Computed values

* Co$_3$PtN in Pm$\bar{3}$m, +2% biaxial strain in the (001) plane: vdW-DF-cx DOS within ~0.2 eV of E$_F$ 1.125 states/eV per atom, spin polarisation in the vicinity of the Fermi level -68.01 %, largest local spin magnetic moment μ$_{spin}$ 1.551 μ_B